Computed values

| Crystal | Case | Theory | Remark | Average energy of the majority-spin V d-derived valence-band level, referenced to the valence band maximum [eV] | Bottom of the majority-spin V d level in the valence band (above the valence band edge) [eV] | Maximum energy of the majority-spin V d level in the valence band, relative to the valence band maximum [eV] | V d level filling (majority spin, valence band) [%] | Share on V of the majority-spin V d level in the valence band [%] |
|---|---|---|---|---|---|---|---|---|
| V-doped Ge (Fd-3m, 6.8×10²⁰ cm⁻³, 1.56 at.% substitutional V) | periodic charge-neutral doping, pristine r2SCAN lattice constants, SOC not included, using the L-valley conduction band edge | r²SCAN | not checked against measurements | -0.62 | -1.19 | -0.47 | 100 | 59 |